First-principles data

## H-terminated GaN(0001)-(2×2) with N adatoms, neutral B atom on Ga's site, surface cell area 1.05 nm²
rev-vdW-DF2//r2SCAN+rVV10 results
remark: r2SCAN+rVV10 missed its lab check; includes a rearrangement of the surface; the dopant has lost some of that site's bonds
segregation energy from the fifth atomic layer to the top atomic layer (a site that bears an adatom) (negative if favourable): 0.37 eV